At the DFT (PBE) level, 2H-SiC in P63mc (+3% biaxial strain in the (0001) plane) shows an ε_s of 11. In experiments on unstrained SiC (phase not stated), the static permittivity is 10.03.
At the DFT-LDA level, orthorhombic ordered Mg0.5Zn0.5O in Cmmm (initial space group Cmmm, variant 1) shows an ε_s of 7.
According to DFT (PBEsol), ScGaN2 in R-3m (-1% biaxial strain in the (0001) plane) has an ε_s of 42.
At the DFT (PBEsol) level, CsCl-type CsBr in Pm-3m (+2.4% equibiaxial strain in (110)) shows an ε_s of 9. As measured, unstrained CsBr (B2, Pm-3m) has a static permittivity of 6.5 (at 0.97 MHz).
At the DFT (PBE) level, cotunnite HfO2 in Pnma (-2% biaxial strain in the (010) plane) shows an ε_s of 25. When unstrained HfO2 (phase not stated) is measured, the static permittivity is 25 (bulk value).
At the DFT (PBEsol) level, tetragonal yttrium gallium nitride (YGaN2) in P-4m2 shows an ε_s of 13.
According to DFT (PBEsol), tetragonal barium aluminum tantalum oxide (Ba2AlTaO6) in P4/mmm (remark: doubtful) has an ε_s of 37.
At the PBEsol+D3(BJ) level, anatase TiO2 in I41/amd (+1% biaxial strain in the (001) plane) shows an ε_s of 58. When unstrained TiO2 (anatase, I41/amd) is measured, the static permittivity is 31 (298 K, at 1 MHz).
According to DFT (PBEsol), BaSr2S3 in P-3m1 has an ε_s of 13.
At the DFT (PBE) level, tetragonal ordered Ga0.5Al0.5N in P4/mmm shows an ε_s of 35.
According to DFT-LDA, orthorhombic ordered Sn0.5Si0.5O2 in Cmmm has an ε_s of 12.
According to DFT (PBE), trigonal LiNiO6Cl in P312 (remark: doubtful) has an ε_s of 16.
At the r2SCAN+D3(BJ)-ATM level, diamond (C) shows an ε_s of 6. As measured, it has a static permittivity of 5.6 (diamond, at MHz).
At the DFT (PBEsol) level, tetragonal barium zirconium hafnium oxide (Ba3ZrHf2O9) in P4/mmm (+0.5% equibiaxial strain in (001)) shows an ε_s of 52.
At the DFT (PBE) level, B2 CsCl (+0.75% equibiaxial strain in (111)) shows an ε_s of 11. Experiment gives unstrained CsCl (Pm-3m) a static permittivity of 7.2 (infrared reflectivity oscillator fit).
At the PBE+D3(BJ) level, rhombohedral Sb2SSeTe in R3m ((0001) plane strained biaxially by +1.5%, remaining dimensions unchanged) (remark: doubtful) shows an ε_s of 153.